Simulation summary

formula	system	functional	remark	transition-state energy relative to the gas-phase reactant [eV]
the reaction Si2H6* → SiH3SiH2* + H* on Mo(110) precovered with 5.3 Cl per nm²	1.12 nm² cell	optB88-vdW//rev-vdW-DF2	the same calculation in rev-vdW-DF2 missed its lab check on clean surfaces' barriers; the top lies below the separated reactants or products	-2.30